According to r2SCAN+rVV10, the band of the torsion of OH bonded to Si (mixed with the bend of OH bonded to Hf; one mode per cell) at the reacting site after the step O-Hf(C5H5)2Cl* + H2O → O-Hf(C5H5)2(OH)* + HCl (earlier: HfCp2Cl2 binds at O-H and loses Cl as HCl) on α-cristobalite SiO2(101) with 4.9 single silanols per nm² (1.6 nm² cell) (remark: such values missed their lab check in r2SCAN+rVV10; the product may have lower forms) has a harmonic normal-mode frequency of 749 cm^-1.